Simulation summary

Cu2Pd3Mg (space group P-3m1, No. 164) by PBEsol -> cell volume per atom 13.6 Å³/atom
Pd2Pt2SiGe (space group P4mm, No. 99), superlattice, 1/1 stacking by sX-LDA -> calculated bandgap energy 0.00 eV